Computed values

amorphous InGaZnO4 with 6.9 OH per nm², reaction O-HfCl3* + H2O → O-HfCl2(OH)* + HCl (co-reactant's ligand exchange; following O-H* + HfCl4 → O-HfCl3* + HCl; the grafted Hf is bonded to one O and one OH of the surface), 1.16 nm² cell; rev-vdW-DF2//r²SCAN+rVV10 (remark: r2SCAN+rVV10 missed its lab check on barriers; a higher saddle may lie on the way; one patch of a glass that a learned potential made; other bonds change too; the reference surface relaxed to a lower form; the saddle may be that of another motion); activation energy from the adsorbed state: 1.20 eV; E$_{TS}$ relative to separated reactants: 0.12 eV; effective energy barrier including the desorption step (largest climb from any state to any later state): 1.41 eV
H:Si(100)-2×1 with both atoms of every dimer singly terminated, reaction Si-H* + InCl3 → Si-InCl2* + HCl (ligand exchange on a hydrogen-ended surface), 1.18 nm² cell; r²SCAN+rVV10 (remark: not checked against measurements; a higher saddle may lie on the way; other bonds change too); activation energy from the adsorbed state: 1.06 eV; TS energy relative to isolated reactants: 0.33 eV; reverse activation energy relative to the adsorbed products: 0.74 eV; overall E$_{a}$ (max. rise from any state to a later state, incl. desorption): 1.06 eV
β-Si3N4(0001) with 6.0 NH2 and 6.0 NH per nm², reaction Ga-N-H* + TiCl4 → Ga-N-TiCl3* + HCl (next cycle's ligand exchange; following N-H* + GaMe3 → N-GaMe2* + CH4 and then N-GaMe2* + NH3 → N-GaMe(NH2)* + CH4 and then N-GaMe(NH2)* + NH3 → N-Ga(NH2)2* + CH4; the grafted Ga is bonded to one N and one NH2 of the surface), 1.50 nm² cell; HSE06-D3(BJ)//r²SCAN+rVV10 (remark: r2SCAN+rVV10 missed its lab check on barriers; a higher saddle may lie on the way); activation energy from the adsorbed state: 0.89 eV; TS energy relative to isolated reactants: -1.29 eV; reverse activation energy relative to the adsorbed products: 0.15 eV
amorphous SiOCN with 11 at.% H (Si$_{40}$O$_{40}$N$_{18}$C$_{10}$H$_{14}$ model), reaction Si-C + HBr → Si-Br + H-C of one molecule with one Si-C bond, at the bond with the lowest transition state found; r²SCAN+rVV10 (remark: barely checked against measurements; the glass is a bond-switching model; probably about 0.2 eV too low, to judge by coupled cluster on molecules); activation energy relative to the molecule's lowest-energy state next to the bond: 1.08 eV
low-quartz SiO$_{2}$ (0001) surface covered with geminal silanols at 9.7 OH groups per nm², etch step (*O)2SiCl2 + HCl(g) + H2O(g) → (*O)SiCl3 + *OH + H2O(g) (HCl breaking the Si-O back bond, with H2O as the proton's relay), 1.44 nm² cell; HSE06-D3(BJ)//r²SCAN+rVV10 with a ωB97M-V cluster correction (remark: r2SCAN+rVV10 missed its lab check on barriers; a lower path may exist; a proton is already shared or passed in the adsorbed state); activation energy from the adsorbed state: 2.14 eV
zinc-blende ZnS (110) carrying a H$_{2}$S per top Zn, a third of them as dissociated SH and H, etch step *Zn + *SH + HCl(g) → *Zn-Cl + H2S(g) (HCl turning SH into H2S), 1.22 nm² cell; HSE06-D3(BJ)//r²SCAN+rVV10 (remark: not checked against measurements; the reference surface relaxed to a lower form); activation energy from the adsorbed state: 0.47 eV; transition state energy with respect to the separated reactants: 0.10 eV; E$_{a}$,rev (from an intermediate): 0.04 eV
clean (010) face of β-Ga$_{2}$O$_{3}$, reaction TiCl4 → TiCl3* + Cl* (dissociative adsorption), 1.37 nm² cell; RPBE//r²SCAN+rVV10 (remark: r2SCAN+rVV10 missed its lab check on barriers; a higher saddle may lie on the way; a lower path may exist; other bonds change too; the saddle covers only a later part of the step); activation energy relative to the initial point of the path: 0.00 eV; E$_{TS}$ relative to separated reactants: -1.44 eV
bare (110) facet of InP, etch step PF3(g) → F (on 1 In) + PF2 (on 1 P) (PF3 breaking its P-F bond), 1.47 nm² cell; RPBE//r²SCAN+rVV10 (remark: not checked against measurements; the saddle may be that of another motion); activation energy from the adsorbed state: 0.57 eV; transition state energy with respect to the separated reactants: 0.68 eV; E$_{b}$,rev: 0.28 eV; maximum energy climb along the reaction path, from any state to a later one: 0.68 eV
bare (100) facet of MgO, ligand transfer O* + POCl3 → O-POCl2* + Cl*, which hands Cl to a top Mg atom (originally bonded to 5 O), 1.41 nm² cell; ωB97M-V//r²SCAN+rVV10 (remark: not checked against measurements; a lower path may exist); forward activation energy, relative to the initial state (IS): 0.41 eV; transition state energy with respect to the separated reactants: -0.35 eV; E$_{b}$,rev: 1.51 eV; maximum energy climb along the reaction path, from any state to a later one: 0.41 eV
uncovered TiN(100) surface, reaction InMe2* → InMe* + Me* (further dissociation; following InMe3 → InMe2* + Me*; the grafted In is bonded to one N of the surface), 1.16 nm² cell; rev-vdW-DF2//r²SCAN+rVV10 (remark: not checked against measurements; its electronic state is in doubt; the reference surface relaxed to a lower form); reaction barrier: 0.09 eV; energy barrier of the reverse step: 0.08 eV
bare (110) facet of GaP, etch step (*Cl)2(*PH)GaCl → the surface without it + GaCl3(g) (GaCl3 leaving; once the site has reacted with 3 HCl), 1.25 nm² cell; r²SCAN+rVV10 (remark: not checked against measurements; no saddle was found); activation energy E$_{a}$: 1.86 eV
(0001)-oriented LaF$_{3}$ surface, ligand transfer F* + BCl3 → Cl* + BFCl2, which hands Cl to a top La atom (originally bonded to 9 F; already with 2 Cl in place of as many F), 1.33 nm² cell; rev-vdW-DF2//r²SCAN+rVV10 (remark: r2SCAN+rVV10 missed its lab check on barriers; other bonds change too; the saddle may be that of another motion); activation energy from the adsorbed state: 0.26 eV; transition state energy with respect to the separated reactants: -0.75 eV; reverse activation energy from the adsorbed products: 0.21 eV
OH/H-terminated GaN(10$\bar{1}$0) (one OH per surface Ga, one H per surface N), etch step *NH + HF(g) → F (on 1 Ga) + *NH-H (HF splitting its H-F bond), 0.99 nm² cell; rev-vdW-DF2//r²SCAN+rVV10 (remark: not checked against measurements); activation energy from the adsorbed state: 1.81 eV; TS energy relative to isolated reactants: 1.03 eV; E$_{a}$ (reverse): 0.23 eV
Ge(001)-(2×1) with all other surface sites capped by Cl, reaction Br* + H* → HBr(g) (recombinative desorption) at the two atoms of one dimer (Ge-Br and Ge-H), 2.56 nm² cell; rev-vdW-DF2//r²SCAN+rVV10 (remark: r2SCAN+rVV10 missed its lab check on barriers); reaction barrier: 1.26 eV; reverse activation energy from the adsorbed products: 0.10 eV; effective energy barrier including the desorption step (largest climb from any state to any later state): 1.71 eV
Pt(111) surface, no adsorbates or surface termination groups, reaction Cu(acac)2 → Cu(acac)* + acac* (dissociative adsorption), 1.07 nm² cell; rev-vdW-DF2//r²SCAN+rVV10 (remark: r2SCAN+rVV10 missed its lab check on barriers; a higher saddle may lie on the way; crowded by its periodic images; its electronic state is in doubt; the saddle covers only a later part of the step); activation energy from the adsorbed state: 0.52 eV; E$_{TS}$ relative to separated reactants: -1.74 eV
Ta(110) whose terrace holds 0.8 Cl atoms per nm², etch step *TaO + *Cl → TaOCl(g) (the Ta is an adatom, and takes Cl from the terrace), 1.23 nm² cell; r²SCAN+rVV10 (remark: not checked against measurements); forward activation energy, relative to the initial state (IS): 0.42 eV; reverse activation energy from the adsorbed products: 0.34 eV